rhombohedral Ga₂NAs (R3m) by DFT (PBE) => D(E) averaged from about 0.4 eV below to about 0.4 eV above E_F 0.193 states/eV per atom
bcc K by DFT (PBE) => D(E) averaged from about 0.4 eV below to about 0.4 eV above E_F 0.794 states/eV per atom
TaNbCo3Cu3 (P-6m2), Mn substituting for Cu, 16.7% Mn by TPSS => D(E) averaged from about 0.4 eV below to about 0.4 eV above E_F 0.678 states/eV per atom
orthorhombic Mo₃VS₂Te₆ (Pmm2) by r²SCAN+rVV10 (remark: doubtful: the average over energy may be far from the value at the Fermi level itself, and can even change the other way) => D(E) averaged from about 0.4 eV below to about 0.4 eV above E_F 0.290 states/eV per atom